Computed values

Ti8GeSb2 (C2/m) by DFT-r2SCAN (remark: metallic, and in good metals electrons carry most of the heat) → bulk over shear modulus 2.06, longitudinal sound speed 5.66 km/s, transverse sound speed 3.07 km/s, mean sound speed 3.43 km/s, Debye temperature 394 K, minimum lattice thermal conductivity 0.98 W/(m K)
SrInGaF6 (P312) by DFT-r2SCAN → electron mass (in the ab plane) 0.78 m_e, electron mass (along c) 0.58 m_e
KNaCd3O4 (Cm) by r2SCAN shifted to the HSE06 gap → theoretical onset above band gap 0.03 eV, onset of direct absorption at 10 per μm 2.40 eV, direct absorption at 589 nm 6.4 per μm, efficiency of an ideal solar cell 0.5 μm thick by direct absorption 26.9 %
Sr2BiIrO6 (P21/c) by DFT-r2SCAN → electrons per atom (filled shells, Bi 6s) 1.7, band centre from the Fermi level (filled shells, Bi 6s) -9.18 eV, electrons per atom (filled shells, Bi 6p) 1.3, band centre from the Fermi level (filled shells, Bi 6p) -5.31 eV, electrons per atom (filled shells, Ir 5d) 6.4, band centre from the Fermi level (filled shells, Ir 5d) -4.45 eV
KAgTeBr6 (P312) by r2SCAN+rVV10 → electrons per atom (filled shells, K 3p) 6.0, band centre from the valence band top (filled shells, K 3p) -12.71 eV, electrons per atom (filled shells, Ag 4d) 9.9, band centre from the valence band top (filled shells, Ag 4d) -1.87 eV, electrons per atom (filled shells, Te 5s) 2.0, band centre from the valence band top (filled shells, Te 5s) -11.28 eV
Ag2Au3Ge (P21/m) by DFT-r2SCAN → permittivity at 633 nm (ε1) -11, permittivity at 633 nm (ε2) 28
Tc2O3F3 (R-3) by DFT-r2SCAN → magnetic moment 0.0 μB per atom
Nb2BeB (Amm2) by DFT-r2SCAN → electrons per atom (filled shells, Nb 4d) 4.0, band centre from the Fermi level (filled shells, Nb 4d) -1.96 eV, electrons per atom (filled shells, B 2p) 2.5, band centre from the Fermi level (filled shells, B 2p) -2.75 eV
La3Bi13Ti12O48 (P1) by r2SCAN shifted to the HSE06 gap → onset of direct absorption at 1 per μm 4.19 eV, theoretical onset above band gap 0.43 eV, onset of direct absorption at 10 per μm 4.62 eV, direct absorption at 589 nm 0.00 per μm, efficiency of an ideal solar cell 0.5 μm thick by direct absorption 0.0 %
Ca2Au3Ga4Bi (P-4m2) by DFT-r2SCAN → mean Bader basin volume (Ca) 15.2 Å³, mean Bader basin volume (Au) 28.5 Å³, mean Bader basin volume (Ga) 18.4 Å³, mean Bader basin volume (Bi) 28.2 Å³
Ag2CdSiSeS3 (Cm) by DFT-r2SCAN → shear modulus 16.4 GPa, Young's modulus 45.1 GPa, Poisson ratio 0.37, density 4.79 g/cm³, hydrostatic bulk modulus 59.0 GPa, universal anisotropy index 0.53
RaCoF6 (P-1) by r2SCAN+U shifted to the HSE06 gap → onset of direct absorption at 1 per μm 4.18 eV, theoretical onset above band gap 0.40 eV, onset of direct absorption at 10 per μm 4.73 eV, direct absorption at 589 nm 0.00 per μm, efficiency of an ideal solar cell 0.5 μm thick by direct absorption 0.1 %
BaAg2P4 (Fddd) by DFT-r2SCAN → field gradient Vzz (P) -10.4 ×10²¹ V/m², field gradient's asymmetry (P) 0.61
CeP2S6 (P42/m) by r2SCAN+rVV10 → distance to the next valence band 0.00 eV
NbFeRuAl (F-43m) by DFT-r2SCAN → gap slope with pressure -6.5 meV/GPa, theoretical gap slope with log volume 1.53 eV, theoretical least direct gap slope with log volume 3.24 eV, hydrostatic bulk modulus 235 GPa
Rb9O2 (P21/m) by r2SCAN+rVV10 → electrons per atom (filled shells, Rb 4p) 6.0, band centre from the Fermi level (filled shells, Rb 4p) -12.93 eV, electrons per atom (filled shells, O 2p) 5.4, band centre from the Fermi level (filled shells, O 2p) -1.82 eV